PBE0-D3(BJ)/SMD//B3LYP-D4 run on aq. HO2⁻ oxidation of Ge(SiH3)(OH)2-SiH3 (Ge-Si bond, cluster model for SiGe), 1 further explicit water, etchant at 1 mol/L, multistep oxidation (remark: this method missed its lab check; the change with temperature is unreliable; with so few waters the separated reactants lie too high, so the etchant seems too reactive; ωB97M-V's barriers for Ge and SiGe are far above those from measured etch rates) finished: log10 of the per-bond transition state theory rate in s⁻¹ at 80 °C in 1 M etchant = 8.2
PBE0-D3(BJ)/SMD//B3LYP-D4 run on the aqueous cleavage of the Si-O bond of Si((CH2)3NH2)(OH)2-OSiH3 (a cluster model of a low-k film or a silane's monolayer) by F⁻, 3 further explicit waters, etchant at 1 mol/L, associative path (remark: this method missed its lab check; the change with temperature is unreliable) finished: log10 of the per-bond transition state theory rate in s⁻¹ at 80 °C in 1 M etchant = -0.7
PBE0-D3(BJ)/SMD//B3LYP-D4 run on F⁻-induced Ge–O bond scission in the SiGe model cluster GeH2(SiH3)-OH in water, extra explicit waters: 3, etchant: 1 M, mechanism: associative (remark: this method missed its lab check; the change with temperature is unreliable; rough, as its top isn't a saddle) finished: log10 of the per-bond transition state theory rate in s⁻¹ at 80 °C in 1 M etchant = -0.8
ωB97M-V/C-PCM//B3LYP-D4 run on reaction Si(OH)3-OGa(OH)2(H2O) + HF (aqueous Si–O cleavage, Ga silicate cluster model), extra explicit waters: 3, etchant: 1 M, mechanism: associative (remark: this method missed its lab check; the change with temperature is unreliable; the metal has fewer neighbors than in many solids, so may react far more easily than its film; the metal may hold too few waters; forms with a further bridge, which can be much lower, were left out) finished: log10 of the per-bond transition state theory rate in s⁻¹ at 80 °C in 1 M etchant = 4.4
DLPNO-CCSD(T)/CBS//B3LYP-D4 plus ωB97M-V/SMD solvation run on Si–Ge bond cleavage in SiH2F-GeH3 (a cluster model of SiGe) by HF2⁻ in aqueous solution, extra explicit waters: 3, etchant: 1 M, mechanism: associative (remark: this method missed its lab check; the change with temperature is unreliable; ωB97M-V's barriers for Ge and SiGe are far above those from measured etch rates) finished: log10 of the per-bond transition state theory rate in s⁻¹ at 80 °C in 1 M etchant = 4.4
ωB97M-V/C-PCM//B3LYP-D4 run on In–N bond cleavage in In(OH)2(H2O)-NH2 (a cluster model of InN) by OH⁻ in aqueous solution, 3 additional explicit water molecules, 1 M etchant, hydrolysis (remark: this method missed its lab check; the change with temperature is unreliable; the metal has fewer neighbors than in many solids, so may react far more easily than its film; the metal may hold too few waters; ωB97M-V's barriers on metals are below measured ones) finished: log10 of the per-bond transition state theory rate in s⁻¹ at 80 °C in 1 M etchant = 9.5
r2SCAN-D4/SMD//B3LYP-D4 run on breaking of the Ga-O bond in a cluster model of Ga2O3, Ga(OH)F(H2O)-OGa(OH)2(H2O), on reaction with HCl in the aqueous phase, with 3 extra waters treated explicitly, 1 mol L⁻¹ preassembled etchant, metal first coordinates the incoming group (remark: this method missed its lab check; the change with temperature is unreliable; the metal has fewer neighbors than in many solids, so may react far more easily than its film; the metal may hold too few waters; ωB97M-V's barriers on metals are below measured ones; forms with a further bridge, which can be much lower, were left out) finished: per-bond log10 TST rate (rate in s⁻¹) for 1 M preassociated etchant at T = 80 °C = 6.7
ωB97M-V/C-PCM//B3LYP-D4 run on the aqueous oxidation of the Si-Si bond of SiH2(OH)-Si(SiH3)2GeH3 (a cluster model of SiGe) by HO2⁻, 3 further explicit waters, etchant at 1 mol/L, multistep oxidation (remark: this method missed its lab check; the change with temperature is unreliable) finished: log10 of the per-bond transition state theory rate in s⁻¹ at 80 °C in 1 M etchant = 9.2